DFT results

PBEsol (partly with r²SCAN force constants) + T-matrix and Boltzmann transport predicts that a N-on-P substitution in InP (neutral, 1e20 defects/cm³) (remark: the same calculation in r2SCAN missed its lab check) has a mean phonon-defect scattering rate (0.5 THz) of 0.0086 ns⁻¹, a mean phonon-defect scattering rate (1 THz) of 0.36 ns⁻¹, a mean phonon-defect scattering rate (1.5 THz) of 6.4 ns⁻¹, a mean phonon-defect scattering rate (2 THz) of 49 ns⁻¹ and a mean phonon-defect scattering rate (3 THz) of 43 ns⁻¹.